DFT results

Formula & Symmetry & Case & Functional & Remark & Total magnetic moment per atom [μB/atom] \\
\hline
(110)-oriented PdNiCu surface & I4mm & 5.6 Å film & DFT-HSE06 & doubtful: the cells may be in different spin or electronic states, so their differences needn't come from the stated change & 0.4 \\
V2FePt6 & P-62m & - & DFT-PBEsol & not the ground state & 0.3 \\
(110)-oriented Fe5CoPt4 surface & Pmmm & 6.5 Å film & optB88-vdW & - & 1.8 \\
Co2PtNi2 & - & (110) thin film, about 7 Å thick (on the ordered crystal's own axes) & BEEF-vdW & - & 1.0 \\
(10-10)-oriented Ba3FeSb2O6 surface & P-3m1 & 10.0 Å film & vdW-DF & not the ground state & 0.3 \\
Ag2FeSnSe4 & Pmn21 & - & DFT-PBEsol & not the ground state & 0.5 \\
Fe5O8 & C2/m & - & HSE12s & - & 1.4 \\
(11-20)-oriented Eu2H3Br surface & P-3m1 & 4.0 Å film & DFT-r2SCAN & - & 2.3 \\
Co2In3AgCu4 & Amm2 & - & DFT-PBEsol & - & 0.3 \\
TbAgTe2 & P-421m & (001) surface, 9.4 Å film & DFT-r2SCAN & not the ground state & 1.5 \\
HoNiGe2 & Cmcm & - & DFT-PBEsol & - & 0.9 \\
(100)-oriented CoPt surface & P4/nmm & 10.7 Å film & DFT-r2SCAN & - & 1.2 \\